Simulation summary

A nanosheet of Al₂Ga₄Se₅S was studied in PBEsol (remark: doubtful: the cell and its end members may not have kept one structure), where its alloy formation energy referenced to the corresponding Al₆Se₅S and Ga₆Se₅S sheets equals -9.012 meV per atom.